First-principles data

With r2SCAN, we obtain for RbSrScF6 (Imma) a b-axis hole effective mass of 2.3 m_e.

Calculations on In(NO3)3 (Cc) with r2SCAN yield an electron band mass of 13.00 m_e.

With r2SCAN+rVV10, we obtain for SnBiAs2 (R-3m) a CIELAB lightness L* of 94, a redness (a*) of 0.00, a colour coordinate b* of -1 and a chroma C* of 1.

Calculations on AcFeO3 (Imma) with r2SCAN+U yield an average Bader volume per Fe atom of 7.2 Å3, an average Bader volume per Ac atom of 20.0 Å3 and an average Bader volume per O atom of 12.1 Å3.